DFT results

HSE06+D3(BJ) run on V_S near the interface of amorphous SiO₂ deposited on monolayer MoS₂, depth 1.5 Å in the MoS₂ monolayer from interface 1, 3 Mo neighbours (remark: one site in one model; one charge is only metastable; a nearby site is lower; a lower state of another sort isn't counted; includes a wider rearrangement of the stack; not converged with the cell's size; a broken-symmetry spin state; this method missed its lab check) finished: optical (-1 → -2) transition level above the monolayer MoS₂ VBM = 2.49 eV, Franck-Condon shift in the final state of the -1 → -2 charge transition = 0.36 eV, optical (-2 → -1) transition level above the monolayer MoS₂ VBM = 1.97 eV, Franck-Condon shift in the final state of the -2 → -1 charge transition = 0.16 eV, mass-weighted atomic displacement on charge capture or emission, ΔQ (-1/-2) = 6.5 amu^½ Å
HSE06+D3(BJ) run on an O vacancy near the interface of amorphous HfO2 on monolayer MoS2, 3.0 Å into the amorphous HfO2 from interface 2, at a site bonded to 4 Hf (remark: one site in one model; one charge is only metastable; a nearby site is lower; a lower state of another sort isn't counted; a lower structure may be missing; this method missed its lab check; includes rebonding) finished: optical (+1 → +2) transition level above the monolayer MoS₂ VBM = 1.16 eV, Franck-Condon shift in the final state of the +1 → +2 charge transition = 1.53 eV, mass-weighted atomic displacement on charge capture or emission, ΔQ (+2/+1) = 10.5 amu^½ Å